Simulation summary

crystal, space group, method, result
CuIr2Ni3, #70, r²SCAN, formation energy 0.04 eV/atom
La4SbP2O, #63, r2SCAN+rVV10, "electrons per atom (filled shells, La 5d) 1.8; band centre from the Fermi level (filled shells, La 5d) -3.01 eV; electrons per atom (filled shells, La 4f) 0.2; band centre from the Fermi level (filled shells, La 4f) -2.53 eV; electrons per atom (filled shells, Sb 5s) 1.5; band centre from the Fermi level (filled shells, Sb 5s) -8.96 eV"
PdTl2I4, #123, r2SCAN+rVV10, formation energy -0.50 eV/atom
SnAu4Sb3, #44, r²SCAN, interband ε2 (3 eV) 10; interband ε2 (5 eV) 4.8
iridium dinitride, #14, r²SCAN, electron density of states mass 4.9 m_e; effective density of conduction states at 300 K 2.7e+20 per cm³; distance to the next conduction band 0.12 eV; hole mass 0.45 m_e; hole density of states mass 0.97 m_e; effective density of valence states at 300 K 2.4e+19 per cm³
Al2Ac, #191, r²SCAN, states at Fermi level with spin-orbit coupling 0.54 per eV per atom
ScMnAgCl6, #163, r2SCAN+U, distance to the next valence band of its spin 0.00 eV
potassium tetrahydroaluminate, #88, r²SCAN, electron mass (in the ab plane) 0.56 m_e; electron mass (along c) 1.9 m_e